Simulation summary

r2SCAN+rVV10 predicts that BaPdS2(010) (Cmcm) deposited on OsSb2(010) (Pnnm) has a work per unit area to separate the interface into two free surfaces of 0.423 J/m^2, a d_min (film–substrate) of 2.70 angstrom and an interfacial dipole of -1.53 eV.

r2SCAN+rVV10 gives SrNb2O6(010) (P21/c) deposited on GeSe(001) (Pnma) a work per unit area to separate the interface into two free surfaces of 0.453 J/m^2, a d_min (film–substrate) of 1.97 angstrom and an interfacial dipole of -0.108 eV.

r2SCAN+rVV10 gives TiSe2(0001) (P-3m1) deposited on NaCl(100) (Fm-3m) (remark: this method failed a lab check: work of separation) a work per unit area to separate the interface into two free surfaces of 0.221 J/m^2.

r2SCAN+rVV10 gives CaWO4(001) (I41/a) deposited on SrMnO3(100) (Pm-3m) a work per unit area to separate the interface into two free surfaces of 1.92 J/m^2, a d_min (film–substrate) of 1.88 angstrom and an interfacial dipole of -0.828 eV.

r2SCAN+rVV10 predicts that CaCd2Sb2(0001) (P-3m1) deposited on CaO2H2(0001) (P-3m1) has a work per unit area to separate the interface into two free surfaces of 0.394 J/m^2, a d_min (film–substrate) of 2.33 angstrom and an interfacial dipole of 1.62 eV.

r2SCAN+rVV10 gives Ga2O3(01-12) (R-3c) deposited on GaF3(01-12) (R-3c) a work per unit area to separate the interface into two free surfaces of 1.50 J/m^2, a d_min (film–substrate) of 1.84 angstrom and an interfacial dipole of -3.02 eV.

r2SCAN+rVV10 predicts that Bi(0001) on Li2O(111) (antifluorite structure) (remark: this method failed a lab check: a work of adhesion's change between two substrates) has a reversible work per unit area to separate the interface into two free surfaces of 0.290 J/m^2, a min(W_sep, 2γ_metal) of 0.289 J/m^2 and a contact angle of 94.0 deg.

r2SCAN+rVV10 gives MoO3(100) (Pnma) deposited on PbSe(110) (Fm-3m) a work per unit area to separate the interface into two free surfaces of 0.419 J/m^2, a d_min (film–substrate) of 2.71 angstrom and an interfacial dipole of 2.17 eV.

r2SCAN+rVV10 gives I4/mmm TiAl3(112) on Pm-3m HoTl(110), fit 4 a work per unit area to separate the interface into two free surfaces of 2.23 J/m^2, a d_min (film–substrate) of 2.81 angstrom and a work function difference (film minus the substrate) of 0.373 eV.

r2SCAN+rVV10 gives CdTe(100) (F-43m) deposited on LaSF(001) (P4/nmm) a work per unit area to separate the interface into two free surfaces of 0.360 J/m^2, a d_min (film–substrate) of 2.67 angstrom and an interfacial dipole of 0.227 eV.

r2SCAN+rVV10 predicts that Zr2Si(001) (I4/mcm) deposited on Pd3S(110) (Cmcm) has a work per unit area to separate the interface into two free surfaces of 4.36 J/m^2, a d_min (film–substrate) of 2.52 angstrom and a work function difference (film minus the substrate) of -0.719 eV.

r2SCAN+rVV10 gives Zn3Mo2O9(001) (P21/m) deposited on LuTaO4(010) (P2/c) a work per unit area to separate the interface into two free surfaces of 1.14 J/m^2, a d_min (film–substrate) of 2.23 angstrom and an interfacial dipole of -0.760 eV.